First-principles data

DFT (PBEsol) predicts that pyrochlore lutetium dititanate (under uniaxial strain of +0.5% in the [001] direction) has a wavenumber of the lowest-lying optical phonon at the Brillouin zone centre (negative if imaginary) of -32.24 1/cm, a mean clamped-ion dielectric constant of 6.093, an isotropically averaged refractive index n(λ → ∞) of 2.468 and an extraordinary minus ordinary refractive index of 0.006.

DFT (PBEsol) gives HfTaNbC2 (No. 44) (-2% equibiaxial strain in (001)) (remark: without LO-TO splitting) a top zone-centre optical mode of 700 1/cm.

HSE06 hybrid DFT gives CuAgMnSbS4 (No. 82) (remark: doubtful: the cell and its end members may not have kept one structure) an enthalpy of mixing ΔH_mix from the I-42m end members Cu2MnSbS4 and Ag2MnSbS4 of 0.714 meV per atom.

DD-r2SCANH gives FrInO2 (No. 122) (under uniaxial strain of +2% in the [100] direction) a calculated minimum direct band gap of 4.200 eV.

PET-OMat-S (machine-learned potential) predicts that Pb3MgSnTe5 (No. 160) has a wavenumber of the lowest-lying optical phonon at the Brillouin zone centre (negative if imaginary) of 28.11 1/cm.

HSE06 hybrid DFT gives GaGe2Sb (I-42d) (at 3 GPa) a volume of 25.0 Å³/atom.

DFT (PBEsol) predicts that Mo3N (P6322) has a phonon resistivity ρ_ph perpendicular to c at T = 300 K of 49.87 μΩ cm, a 300 K lattice-scattering resistivity along c of 44.82 μΩ cm, a λ_ep of 0.775 and a conduction-electron mean free path at 300 K of 2.382 nm.

r2SCAN meta-GGA gives Pb2CrSbO6 (C2/m) a heat of formation of -1.64 eV/atom.

DFT (PBEsol) predicts that Re4S4Te3Se (No. 160) (+1% equibiaxial strain in (0001)) has a calculated VBM–CBM gap of 0.00 eV.

HSE06 hybrid DFT predicts that Sn3GeRuP4 (No. 1) has a heat of formation of -0.21 eV/atom.

DFT-LDA gives CsCaLaI6 (P312) (remark: doubtful: it relaxed to a cell whose proportions differ from the given one's by over 8%) a harmonic mean of the directional hole effective masses of 1.462 m0, a Voigt–Reuss–Hill shear modulus of 3.41 GPa, a Young's modulus E in the Hill approximation of 9.46 GPa, an elastic tensor component C11 of 23.75 GPa and an elastic tensor component C12 of 14.76 GPa.

DFT (PBEsol) predicts that InB2NSb2 (Cm) has a wavenumber of the lowest-lying optical phonon at the Brillouin zone centre (negative if imaginary) of -46.93 1/cm.